DFT results

With PBEsol ΔSCF on r²SCAN+rVV10 geometries, we obtain for a surface O atom (bonded to Si, and to Si of the adsorbate; 0.3 Å below the adsorbate-free surface's top heavy atom) beside the adsorbed product of the step O-H* + SiH2(NHtBu)2 → O-SiH2(NHtBu)* + tBuNH2 on α-cristobalite SiO2(101) surface with 4.9 single silanol groups per nm² (θ = 0.61 nm⁻²) (remark: its lab check passed, but had no case like this; the product may have lower forms) a BE(O 1s) relative to E_vac of the surface prior to adsorption (single-line experimental calibration) of 537.89 eV and a binding energy offset of the oxygen 1s photoemission peak from the substrate's own peak of -0.05 eV.

Calculations on a surface O atom (bonded to 3 Al; 3.3 Å below the adsorbate-free surface's top heavy atom) beside reacted Ta(NMe2)5 (turned into C10H31N5Ta (with H from the slab, on O)) on non-crystalline Al2O3 carrying 7.2 OH per nm² of surface (θ = 0.45 nm⁻²) with HSE06 ΔSCF on r²SCAN+rVV10 geometries (remark: its lab check passed, but had no case like this; one small patch, and a learned potential made the glass; the surface is metastable, as it has a lower form; other products may be lower) yield a BE(O 1s) relative to E_vac of the surface prior to adsorption (single-line experimental calibration) of 536.56 eV and a binding energy offset of the oxygen 1s photoemission peak from the substrate's own peak of 0.57 eV.

Calculations on a surface O atom (bonded to 2 H and Hf; donating an H bond to O; 0.1 Å above the adsorbate-free surface's top heavy atom) beside intact adsorbed AlEt3 on hydroxylated (-111) surface of monoclinic HfO2 with 2.3 terminal and 2.3 bridging OH groups per nm² (θ = 0.76 nm⁻²) with PBEsol ΔSCF on r²SCAN+rVV10 geometries (remark: its lab check passed, but had no case like this; a bond of the surface opens) yield a BE(O 1s) relative to E_vac of the surface prior to adsorption (single-line experimental calibration) of 538.48 eV and a binding energy offset of the oxygen 1s photoemission peak from the substrate's own peak of 3.13 eV.